Q: What does harmonic transition-state theory on RPBE//rev-vdW-DF2 give for the reaction Al(N(CH3)2)2(acac)* → Al(N(CH3)2)2* + acac* on Al-terminated θ-CuAl2(001) (acac: acetylacetonate) (remark: the surface itself rearranges; DFT didn't follow the whole path)?
A: The log10 k_fwd (s⁻¹) at 200 °C is -0.4, the log10 k_fwd (s⁻¹) at 300 °C is 1.9, the log10 k_fwd (s⁻¹) at 400 °C is 3.5, the 300 °C reverse rate constant per site at unit coverages, log10(k/s⁻¹) is 2.2 and the log10 of the fraction of gas-phase collisions with the surface that lead to reaction at 300 °C is -14.1.